Calculated properties

| formula | symmetry | system | functional | E$_{vac}$ − E$_{CBM}$ [eV] |
|---|---|---|---|---|
| calcium hexafluoroplatinate | #163 | (10$\bar{1}$2) facet, top layer 2 F, then 2 F, from the bulk band edges | r²SCAN | 5.48 |
| Ag2InAlTe4 | I-4 | (101) surface, ending in Ag over Te, from the bulk band edges | r2SCAN+rVV10 | 4.14 |